Computed values

With TASK on r2SCAN+rVV10 geometries, we obtain for a shorted capacitor of polar (Pca21) Hf0.5Zr0.5O2 (001) between W(110) electrodes (8 cation planes thick, ordered alloy, bcc W strained to fit the film, abrupt single-domain model, polarization counted from cubic fluorite, with Al in place of all the outermost cations and 1/2 O removed for each outermost cation at its top interface, polarized away from the top interface) (remark: not checked against measurements) a change in electron barrier height at the top interface relative to the stoichiometric interface of 0.98 eV. With PBEsol on HSE06 geometries, we obtain for Hf on Al's site next to Ti on Al's site in wurtzite AlN (space group P63mc) (charge +1, spin 1/2, about Cs symmetry, nucleus: Al with 4 N at 1.87 to 1.91 Å, 2.96 Å from the atom with the most spin, mean of 2 alike) (remark: the isotropic part lacks core polarization) a ²⁷Al Fermi contact coupling A_iso of 3.91 MHz and a ²⁷Al anisotropic hyperfine constant b (A∥ = a + 2b) of 0.52 MHz. With r2SCAN+rVV10, we obtain for Hf₀.₅Zr₀.₅O₂ (Pca2₁) doped with Ce at 12.5% of the cation sublattice ((111)-oriented film at 0% epitaxial strain, biaxial, one Hf₁₄Zr₁₄Ce₄O₆₄ special quasirandom structure, uniform switching through the Pbcm phase, oxygen ions passing through the cation planes) (remark: this method missed its lab check; real films switch at far lower fields) an ideal coercive field from the steepest point of the switching energy profile, forward of 14.5 MV/cm and an intrinsic coercive field for backward switching, from the steepest slope of the energy path of 14.7 MV/cm. Calculations on the gas-phase oxidative addition Ir(C2H4)Cp + HBr → IrH(C2H4)CpBr with ωB97X-D3(BJ) yield a Hirshfeld charge of Ir in the first reactant of 0.16 e, a reacting Br-H bond distance in reactant 2 of 1.42 angstrom, a Mayer's bond order for the reacting bromine-hydrogen bond in the second-listed reactant of 0.99 and a Hirshfeld charge on Br in the second reactant of -0.10 e. Calculations on the band of the C-H stretch of CH bonded to two C and Hf (8 modes per cell) at the reacting site after the step O-H* + Hf(MeCp)2Me(OMe) → O-Hf(MeCp)2Me* + MeOH on (101) surface of α-cristobalite SiO₂ with 4.9 Q³ silanols/nm² (cell covering 1.6 square nanometres) with r2SCAN+rVV10 (remark: such values missed their lab check in r2SCAN+rVV10; the product may have lower forms) yield an intensity-weighted harmonic frequency ΣI_iω_i/ΣI_i of 3220 cm^-1, a Morse-corrected vibrational frequency of 3095 cm^-1 and a ν̃_harm with H replaced by ²H of 2387 cm^-1. With RPBE + harmonic transition-state theory on rescaled r2SCAN geometries and vibrations, we obtain for P migration by the interstitial mechanism in Ti2AlC (space group P63/mmc) (in the slowest direction, along [001]) (remark: not checked against measurements; most of the impurity would be trapped at vacancies, so a measured diffusivity would be lower) a log10 diffusivity (m²/s, T = 100 °C) of -73.6, a log10 diffusivity (m²/s, T = 400 °C) of -43.4, a log10 diffusivity (m²/s, T = 800 °C) of -29.4, an Arrhenius activation energy E_a of diffusion at 400 °C of 5.02 eV and a log₁₀ of the diffusivity prefactor in m²/s at 400 °C of -5.8. With DFT-r2SCAN, we obtain for an O atom (bonded to 2 In and 1 Ga; 3.30 Å from the defect) at interstitial H (charge +1; as a hydroxyl; nearest metals Ga at 2.4 Å, In at 2.6 Å, In at 2.7 Å, In at 3.0 Å and Ga at 3.1 Å) in amorphous oxide of In and Ga in the atomic ratio 1:2 (remark: not checked against measurements; a learned potential made the glass; without the cell's charged background, about 0.2 eV higher per unit of positive charge; with the core hole its sign may differ) an initial-state O 1s core-level binding energy shift relative to the O average in the defect-free film of -0.79 eV and an initial-state O 1s core-level binding energy shift relative to the same atom in the defect-free structure of -0.06 eV. Calculations on La on Hf's site next to Ta on Hf's site in HfO2 (space group Pca21) (charge +1, spin 1/2, about C1 symmetry, nucleus: O with 1 O at 2.07 Å, 2 Hf at 2.08 to 2.09 Å and 1 La at 2.31 Å, with the most spin) with DFT-HSE06 (remark: a lower, rearranged state exists; the electron may be partly the host's own) yield a l = 1 component of the spin population in the atom's PAW sphere of 0.451 electrons. With RPBE//r2SCAN+rVV10, we obtain for the reaction S(g) → S(surface) on Nb(110) surface carrying 6.5 adsorbed sulfur atoms per nm², with no termination before adsorption (simulation cell with a 0.92 nm² cross-section parallel to the surface) (remark: r2SCAN+rVV10 missed its lab check) an average ΔE of reaction over the coverage range from zero to the present coverage of -5.71 eV. Calculations on Se substituting for As at the Ga core of a 90° Shockley partial in gallium arsenide GaAs (space group F4̄3m, no. 216) (Burgers vector 1/6⟨112⟩, line along ⟨110⟩, glide plane (111), core structure: glide set, with the double-period reconstruction, one defect per 16.0 Å of line) with dielectric-dependent r2SCAN hybrid on r2SCAN geometries (remark: the same calculation in r2SCAN missed its lab check in Si; includes the potential of a charged line, which depends on the cell) yield a binding energy to the dislocation in charge state +1 (positive = attractive) of 0.57 eV. With r2SCAN with half a core hole, we obtain for an O atom (neighbours Zn at 1.99 Å (which has 5 O), Zn at 2.00 Å (4 O), Zn at 2.01 Å (4 O), Zn at 2.03 Å (4 O)) in amorphous In-Zn oxide (In:Zn = 1:5) (defect-free, quenched sample 3, 1 eV broadening, energy scale calibrated to ZnO's measured peak) (remark: not checked against measurements; a learned potential made the glass) an O K-edge absorption cross section at the 1st of 2 peaks of 1.39 Mb and a maximum cross-section σ_max of O K-edge absorption peak 2 of 2 of 0.52 Mb. With rev-vdW-DF2//r2SCAN+rVV10, we obtain for the reaction HCl(g) → HCl(surface, split or whole) on Si(111)-(2×2) with adatoms and rest atoms, originally bare, with an adsorbed HCl density of 2.0 nm⁻² (simulation cell with a 1.53 nm² cross-section parallel to the surface) (remark: r2SCAN+rVV10 missed its lab check on metals; a rebuilt layer, which a real surface needn't reach) an average ΔE of reaction over the coverage range from zero to the present coverage of -2.65 eV and an average reaction energy from 0.7 per nm² to this coverage of -2.61 eV.